Simulation summary

Task: estimate the DFT (r2SCAN) result for an O vacancy holding one H (charge 0; with one electron trapped on metals) in low-density amorphous InGaZnO$_4$ (4.75 g/cm³) (remark: not checked against measurements; a learned potential made the glass; such forms are almost never the stable ones; some sites may ionize in a larger cell; some sites have a separate and much higher structure than the next lower charge's).
Answer: SD of the complete ESR hyperfine pattern from In, Ga and H (25-site average) 461.9 mT, lowest root-mean-square width of the overall ESR hyperfine envelope from In, Ga and H nuclei among 25 sites 13.7 mT, SD of the complete ESR hyperfine pattern from In, Ga and H (maximum of 25 sites) 802.8 mT and site-to-site scatter (1σ, 25 sites) in the standard deviation of the entire EPR pattern arising from In, Ga and H hyperfine interactions 270.5 mT